Computed values

formula; space group; case; theory; electronic DOS in a window of about ±0.4 eV centered on the Fermi energy [states/eV per atom]; near-EF spin polarization [%]; total spin moment per cell [μB]; largest local magnetic moment (spin contribution) [μB]
TiAl3-type Pd3In; I4/mmm; Fe substituting for Pd (site 2 of 2), 1 in 24; BEEF-vdW; 0.508; -19.91; 3.415; 3.022